With GGA-PBEsol, we obtain for strontium nickel molybdate (#225) ([001]–[110] shear strain: +4.5%) a τ of 3.525 GPa.
Calculations on chalcopyrite CuInSe2 (I-42d) (+1.5% shear strain between [100] and [001]) with GGA-PBEsol (remark: doubtful) yield a τ of 0.475 GPa.
With GGA-PBEsol, we obtain for Ti2Mo9Cu (#12) ([100]–[001] shear strain: +3.38%) (remark: doubtful) a τ of 2.969 GPa.
With Stillinger-Weber (force field), we obtain for CdHg5Te6 (#157) ([1-100]–[0001] shear strain: +2.25%) a τ of 0.310 GPa.
With PBEsol+D3(BJ), we obtain for CsCNS (Pnma) (+3.6% shear strain between [010] and [001]) a τ of 0.085 GPa.
With GGA-PBEsol, we obtain for In5Ga3 (#47) ([001]–[010] shear strain: +4.5%) a τ of 0.143 GPa.
Calculations on In4SbBi3 (Pmma) (+6.75% shear strain between [100] and [001]) with WC yield a τ of 1.117 GPa.
Calculations on Ge3Si2C (Cm) (+1.5% shear strain between [001] and [010]) with GFN1-xTB (tight binding) yield a τ of 0.361 GPa.
Calculations on Rh2Co4CuAl7 (#38) ([100]–[010] shear strain: +5.4%) with GGA-PBEsol (remark: doubtful) yield a τ of 7.288 GPa.